Simulation summary

At the PBEsol on HSE06 geometries level, the Ru_C defect in cubic C in #227 (charge -1, spin 1/2, about C3v symmetry, nucleus: C with 4 C at 1.49 to 1.55 Å, 2.7 Å from the atom with the most spin, mean of 3 alike) shows a ¹³C isotropic hyperfine parameter a_iso of 10.8 MHz, a b(¹³C) (where A∥ = a + 2b) of 1.11 MHz and a Voronoi spin population of the atom of 0.017 electrons.